Calculated properties

r2SCAN+U predicts that CCr$_4$O$_{32}$P$_8$Sn$_3$ in No. 8 (remark: the magnetic order is undecided) has a net spin moment of 0.29 μ_B/atom.

DFT (r2SCAN) gives BiCaO$_5$V in No. 61 a net spin moment of 0.00 μ_B/atom.

DFT (PBEsol) gives Mo$_2$O$_9$Zn$_3$ in No. 11 a net spin moment of 0.00 μ_B/atom.

r2SCAN+rVV10 gives Au$_7$Pd$_5$ in No. 12 a net spin moment of 0.00 μ_B/atom.

r2SCAN+D4 predicts that As$_2$Te$_4$Zr$_5$ in No. 12 (remark: the magnetic order is undecided) has a net spin moment of 0.04 μ_B/atom.

DFT (r2SCAN) gives Ba$_8$Ca$_3$Nb$_5$O$_{24}$ in No. 139 a net spin moment of 0.03 μ_B/atom.

r2SCAN+rVV10 gives Ba$_2$CuPd in No. 160 a net spin moment of 0.00 μ_B/atom.

optB86b-vdW predicts that Al$_{16}$As$_{15}$S$_{48}$Sb in No. 8 has a net spin moment of 0.00 μ_B/atom.

HSEsol gives Be$_7$Mg$_8$Te$_{16}$Zn in No. 82 a net spin moment of 0.00 μ_B/atom.

DFT (r2SCAN) predicts that Hf4C3O in Cmmm has a net spin moment of 0.00 μ_B/atom.

DFT (r2SCAN) gives CsSi2BO6 in I41/acd a net spin moment of 0.00 μ_B/atom.

rev-vdW-DF2 gives BiTe in P-3m1 a net spin moment of 0.00 μ_B/atom.

r2SCAN+U predicts that Ba$_7$CoCu$_{24}$O$_{32}$ in No. 42 has a net spin moment of 0.00 μ_B/atom.

DFT (r2SCAN) gives Ga$_4$Pu in No. 74 a net spin moment of 0.00 μ_B/atom.

DFT (r2SCAN) predicts that CeCu4Si3 in P4/mmm (remark: the magnetic order is undecided) has a net spin moment of 0.09 μ_B/atom.

r2SCAN+rVV10 predicts that Ce2CoCuGe4 in Amm2 has a net spin moment of 0.00 μ_B/atom.

r2SCAN+rVV10 predicts that Ga$_7$La$_3$Ni$_4$ in No. 12 has a net spin moment of 0.00 μ_B/atom.

r2SCAN+rVV10 predicts that Al$_{31}$Bi$_{16}$NiSb$_{16}$ in No. 5 has a net spin moment of 0.00 μ_B/atom.

hybrid DFT (HSE06) gives MoO$_5$Ra$_2$ in No. 1 a net spin moment of 0.00 μ_B/atom.

r2SCAN+rVV10 predicts that Mo$_2$RuTe$_4$ in No. 1 has a net spin moment of 0.00 μ_B/atom.

r2SCAN+rVV10 gives Ag$_2$HgI$_2$S in No. 36 a net spin moment of 0.00 μ_B/atom.

DFT (r2SCAN) predicts that Cu3Au-type Cu$_3$Pd has a net spin moment of 0.00 μ_B/atom.

DFT (r2SCAN) gives Al$_4$C$_4$Th in No. 87 a net spin moment of 0.00 μ_B/atom.

r2SCAN+rVV10 predicts that Al$_{15}$As$_4$NiSb$_{12}$ in No. 160 has a net spin moment of 0.05 μ_B/atom.

DFT (r2SCAN) predicts that TcZr$_3$ in No. 71 has a net spin moment of 0.00 μ_B/atom.

r2SCAN+rVV10 predicts that CoRu11O48 in P1 (remark: the magnetic order is undecided) has a net spin moment of 0.05 μ_B/atom.

r2SCAN+rVV10 predicts that AlPd$_6$Y$_2$ in No. 12 has a net spin moment of 0.00 μ_B/atom.

r2SCANh predicts that Ag$_{16}$CaCd$_7$S$_{32}$Si$_8$ in No. 8 has a net spin moment of 0.00 μ_B/atom.

DFT (r2SCAN) gives Li$_2$Y$_2$Zn$_{15}$ in No. 166 a net spin moment of 0.00 μ_B/atom.

DFT (r2SCAN) gives Al$_2$NiZr$_6$ in No. 189 a net spin moment of 0.00 μ_B/atom.

DFT (r2SCAN) gives Al$_2$Gd$_3$Ni$_6$ in No. 229 a net spin moment of 2.04 μ_B/atom.

DFT (r2SCAN) gives PbBiO(AsO4) in C2/m a net spin moment of 0.00 μ_B/atom.